Simulation summary

formula & case & method & remark & result \\
\hline
dimerized Ge(100) slab (2×1 reconstruction, one terminal H per dimer atom) & band of the rock of CH3 bonded to Si (mixed with the antisymmetric Si-C stretch of CH3 bonded to Si; the 3rd highest in wavenumber of 3 such; 3 modes per cell) at the reacting site after the step Ge-H* + SiMe3(NMe2) → Ge-SiMe3* + HNMe2, 1.3 nm² cell & r2SCAN+rVV10 & the product may have lower forms & share of the named motion in the band 67 % \\
a-InGaZnO$_{4}$ cooled at a rate of 270 × 10¹² K/s & In atom (bonded to 6 O; 3.54 Å from the defect) at interstitial H (charge -1; as H on metal; nearest metals Ga at 1.7 Å, Zn at 1.8 Å, Zn at 2.6 Å, In at 3.0 Å and Ga at 3.1 Å) & HSE06 on r2SCAN geometries & such values missed their lab check, which had only other elements; a learned potential made the glass; usually not the lowest form at this charge & quadrupole coupling C_Q of ¹¹⁵In -242 MHz \\
electron-induced cleavage of a free Ir(SiH$_{3}$)(CO)$_{3}$ molecule into neutral Ir(SiH$_{3}$)(CO)$_{2}$, the CO⁺ fragment ion and 2 outgoing electrons & - & PBE0-D3(BJ)//ωB97X-D3(BJ) & not checked against measurements & thermochemical threshold energy at 0 K 15.88 eV \\
Rh cluster with 3 atoms on θ-TaN(0001), the next N sites being fully occupied by NH & lowest form found, unreacted with the surface & DFT-PBEsol & the same calculation in r2SCAN+rVV10 missed its lab check; rests on an intact structure that is metastable against reacting with the surface; an idealized termination & binding energy per atom against isolated adatoms (positive if bound) 0.80 eV; energy to detach one atom as an isolated adatom 1.78 eV; energy per atom relative to the bulk metal 3.21 eV; binding energy per atom against free atoms (positive if bound) 3.47 eV \\
gas-phase reaction SiH3(StBu) → SiH3 + StBu & - & CCSD(T)//PBE0-D3(BJ) & not checked against measurements & bond dissociation enthalpy at 298 K 349.2 kJ/mol \\
the reaction Ni(cyclo[CCHCHCHCH])(Cp)* → Ni(Cp)* + cyclo[CCHCHCHCH]* on Ni/Si-terminated NiSi(111) & - & RPBE//rev-vdW-DF2 & the saddle has no imaginary mode on a rigid slab; the top lies below the separated reactants or products & activation barrier from the adsorbed reactant -0.01 eV \\
pristine InP (110) facet & surface In atom (bonded to 3 P, and to F of the adsorbate; 0.3 Å below the adsorbate-free surface's top heavy atom) beside reacted XeF2 (split into Xe (with no bond to the surface), F (on P) and F (on In)), coverage 0.68 per nm² & HSE06 ΔSCF on r2SCAN+rVV10 geometries & its lab check passed, but had no case like this; its calibration, in a metal, may not carry over; other products may be lower & core-level In 3d5/2 binding energy (from the vacuum level of the adsorbate-free surface, calibrated to one measured line) 449.01 eV \\
amorphous In-Ga-Zn oxide (In:Ga:Zn = 2:1:1) & O atom (neighbours Ga at 1.80 Å (which has 4 O), Zn at 1.91 Å (4 O), In at 2.19 Å (5 O); 2.47 Å from the defect) at interstitial H (charge -1; as H on metal; nearest metals In at 1.8 Å, Zn at 2.0 Å, In at 2.8 Å, In at 2.9 Å and Ga at 2.9 Å) & LAK ΔSCF on r2SCAN geometries & not checked against measurements; a learned potential made the glass; usually not the lowest form at this charge; without the cell's charged background, about 0.2 eV higher per unit of positive charge & core-level O 1s binding-energy shift (relative to its element's mean in the defect-free film) -0.42 eV \\
amorphous In-Ga-Zn oxide (In:Ga:Zn = 1:1:4) & O atom (bonded to 2 In and 1 Zn; 3.03 Å from the defect) at an O vacancy holding one H (charge +1; as H on metal; the missing O was bonded to 1 In, 1 Ga and 1 Zn; nearest metals In at 1.8 Å, Zn at 2.5 Å, Ga at 2.6 Å, In at 3.2 Å and Zn at 3.4 Å) & DFT-r2SCAN & not checked against measurements; a learned potential made the glass; without the cell's charged background, about 0.2 eV higher per unit of positive charge; with the core hole its sign may differ & initial-state O 1s binding-energy shift (relative to its element's mean in the defect-free film) -0.26 eV; initial-state O 1s binding-energy shift (relative to the same atom without the defect) 0.22 eV \\
amorphous ternary oxide containing indium and gallium in a mole ratio of 1 to 2 & Ga atom (bonded to 4 O; to 5 O without the defect; 2.21 Å from the defect) at an O vacancy holding one H (charge -1; as H on metal; the missing O was bonded to 1 In and 3 Ga; nearest metals In at 2.0 Å, Ga at 2.1 Å, Ga at 2.2 Å, Ga at 2.4 Å and Ga at 3.2 Å) & DFT-r2SCAN & such values missed their lab check; a learned potential made the glass; metals trap two of the electrons, and in HSE06 such forms are almost never as stable as charge +1 & quadrupole coupling C_Q of ⁷¹Ga -19.2 MHz; field-gradient asymmetry η 0.28 \\
H$_{2}$S$_{2}$O$_{3}$ in aqueous solution & singlet, protonated at S and sulfuryl O; ligand, in any protonation state: thiosulfate & B3LYP-D4/C-PCM with no outer waters & - & O-H bond length of the most positive H 0.981 Å; zero-point energy 87.7 kJ/mol \\
wurtzite-type AlN with antimony substituted on 33.3% of the cation sites & stress-free, one quasi-random Al32Sb16N48 cell, single domain & r2SCAN+rVV10 & not checked against measurements; the gap is narrow, which makes responses unsure; functionals disagree widely & piezoelectric constant e33 0.88 C/m² \\
gas-phase dissociation Mo(PMe3)2 → Mo(PMe3) + PMe3 & - & PBE0-D3(BJ)//ωB97X-D3(BJ) & not checked against measurements; a ground state's spin is unsure & bond dissociation energy at 0 K 0.87 eV \\
free-standing ZrO$_{2}$ slab (parent phase: polar orthorhombic Pca21, orientation: (100), cation layers: 6) & polar axis c, with 2 NH3 taken up on each face per 26 Å² cell & one-shot HSE06 on r2SCAN+rVV10 orbitals and geometries & not checked against measurements; sensitive to the arrangement of H; the k-mesh can miss a band edge & ionisation energy (mean of both faces) 5.21 eV \\
C at the coincidence interface of Ir(111) with N-terminated WC-type TaN(0001) & one solute atom per 1.02 nm², matched at 16:13 surface cells, rotated by 13.9°, TaN strained by 2.7% and 2.7% & RPBE & not checked against measurements; an idealized interface, with no sites tried inside the TaN & segregation energy from an interstitial site in bulk Ir (negative if bound) (most stable site) -1.21 eV \\
aqueous conversion of [Ni(C2H8N2)(OH)(H2O)3]⁺ (octahedral, triplet, ligand bound by 2 amine N) to [Ni(C2H8N2)(OH)(H2O)2]⁺ (square pyramidal, triplet, ligand bound by 2 amine N) & balanced by liquid water; ligand, in any protonation state: ethylenediamine & r2SCAN-D4/SMD//B3LYP-D4 with no outer waters & not checked against measurements & standard Gibbs energy change at 25 °C 9.4 kJ/mol \\